Computed values

tetragonal ordered AuBr<sub>0.5</sub>I<sub>0.5</sub> [#101], atomically thin sheet, thickness of 4 layers
functional: optB88-vdW
remark: doubtful
ionisation energy: 3.66 eV